First-principles data

Na2CeNpS4 (P2/m) / DFT-r2SCAN / minimum Np–S interatomic distance 2.83 angstrom / minimum Ce–S interatomic distance 2.86 angstrom / minimum Na–S interatomic distance 2.95 angstrom
CuNiO₄Pd (Imma) / r²SCAN+U / minimum Cu–O interatomic distance 1.93 angstrom / minimum Ni–O interatomic distance 2.00 angstrom / minimum Pd–O interatomic distance 2.01 angstrom